Calculated properties

With DFT-r2SCAN, we obtain for a neutral Bi vacancy in Ti3Bi (C2) (32-atom cell) a N(E) within ~0.4 eV of EF of 1.028 states/eV per atom.
With PET-OMAD-S (machine-learned potential), we obtain for orthorhombic PdCsCl3 (No. 72) an average volume per atom of 31.0 A^3/atom.
With HSE12s, we obtain for In2Se (P63/mmc) a N(E) within ~0.4 eV of EF of 0.259 states/eV per atom.
With DFT-PBEsol, we obtain for a tantalum dopant on a niobium site in rhombohedral NbHf3N4 (No. 166) (1 of 4 replaced) a substitution energy E_sub of 0.18 eV.
With DFT-HSE06, we obtain for the (001) tetragonal Ni2Ir surface (No. 139) (10.3 Å thick layer) a N(E) within ~0.2 eV of EF of 1.059 states/eV per atom.
Calculations on tetragonal ZrY2N3 (No. 139) with BEEF-vdW yield a N(E) within ~0.4 eV of EF of 0.195 states/eV per atom.
With DFT-HSE06, we obtain for the (110) surface of Ag7Cu3 (P4mm) (4.0 Å film) a calculated band gap of 0.00 eV.
With DFT-HSE06, we obtain for the (11-20) hexagonal SnSc4C2Se surface (No. 187) (3.4 Å thick layer) (remark: doubtful) a calculated band gap of 0.72 eV.
With DFT-PBEsol, we obtain for the (100) tetragonal CuRhZrSi2 surface (No. 119) (7.5 Å thick layer) a N(E) within ~0.2 eV of EF of 0.720 states/eV per atom.
With r²SCAN-L, we obtain for tetragonal CuRh2Mo (No. 139) a calculated band gap of 0.00 eV.
With DFT-r2SCAN, we obtain for the (010) monoclinic AgLa2F8 surface (No. 12) (5.6 Å thick layer) an average nearest-neighbor distance of 2.227 Å, a film thickness t from the outermost nuclear positions of 5.638 Å and a minimum distance between any two atoms of 2.096 Å.
Calculations on the (11-20) trigonal Bi2PtNi surface (No. 164) (6.4 Å thick layer) with DFT-r2SCAN yield an electron work function of 4.50 eV.
Calculations on InGa2B2Sb5 (R3m) with optPBE-vdW yield a calculated band gap of 0.00 eV.
With vdW-DF3-opt1, we obtain for a hafnium dopant on a zirconium site in tetragonal Rh5ZrSc4 (No. 123) (1 of 4 replaced) (remark: doubtful: it includes the strain energy of another functional's geometry) a substitution energy E_sub of -0.26 eV.
With PET-OMAD-S (machine-learned potential), we obtain for tetragonal Pd4ScAs2 (No. 136) a lowest ω_opt(Γ) (< 0 if imaginary) of 46.83 1/cm.
Calculations on Fe substituting for Co (site 2 of 4) in Sc3Co8Cu (Cm) (1 in 24) with DFT-PBEsol yield a N(E) within ~0.4 eV of EF of 1.180 states/eV per atom, an electron spin polarization in an energy window around EF of -46.52 %, a net spin magnetic moment per cell of 25.34 μ_B and a largest atomic spin magnetic moment of 2.111 μ_B.
With HISS, we obtain for orthorhombic AuRbSe (No. 63) a calculated band gap of 2.96 eV.
With r²SCAN+D3(BJ)-ATM, we obtain for a cadmium dopant on a zinc site (site 2 of 2) in monoclinic ZnHgTe2 (No. 3) (1 of 6 replaced) a substitution energy E_sub of 0.05 eV.
Calculations on Ga substituting for Si in Ag3SiTe4 (I-42m) (1 in 5) with DFT (LDA) yield a N(E) within ~0.4 eV of EF of 0.504 states/eV per atom.
Calculations on monoclinic Zr2Hf2S3O3 (No. 8) with DFT-r2SCAN yield a N(E) within ~0.4 eV of EF of 0.362 states/eV per atom.
With HISS+SOC, we obtain for monoclinic Al2Cs2P2S (No. 12) a calculated band gap of 2.91 eV.
With DFT-r2SCAN, we obtain for the (110) tetragonal Mo4VTa5 surface (No. 123) (9.0 Å thick layer) an electron work function of 4.70 eV.
With r²SCAN+rVV10, we obtain for tetragonal Co4ScMgB4 (No. 123) a N(E) within ~0.4 eV of EF of 0.388 states/eV per atom.
Calculations on Ba4AgIn (P4/mmm) with rev-vdW-DF2 (remark: doubtful: it includes the strain energy of another functional's geometry) yield a formation energy of -0.26 eV per atom.